AsIn5P2Sb2 (#8) by HSE03 -> computed band gap Eg 0.28 eV
I2Zn (#137), free-standing 2D crystal, 1 layer thick by r2SCAN+D3(BJ) -> mean distance to the closest neighbouring atom 2.625 angstrom, z_max − z_min of the atomic positions 3.222 angstrom, cell parameter a 4.144 angstrom
BaO6SrTi2 (#160), Bi atom occupying a Ti lattice site (Bi_Ti) (site 2 of 2), on 1 of 8 sublattice sites by r2SCAN+rVV10 (remark: doubtful) -> net magnetic moment of the simulation cell (spin only) 0.481 Bohr magnetons, maximum local spin moment 0.065 Bohr magnetons
rock salt LaS (001) surface, 8.7 Å slab by PET-MAD-S 1.6 (machine-learned potential) -> surface energy 0.60 J/m2
Al2Ga2InSb5 (#44) by GGA-PBE -> ΔEf -0.16 eV per atom
Li6CdTl5 (P3m1), Al substituting for Li (site 6 of 6), 16.7% Al by GGA-PBE -> density of states within about 0.4 eV of the Fermi energy 0.358 states/eV per atom
CoMn2O3 (001) surface (#71), 13.4 Å slab by GGA-PBEsol -> magnetic moment 1.95 μB per atom
CdMgSe2 (#156) by PBE0@PBE -> computed band gap Eg 2.79 eV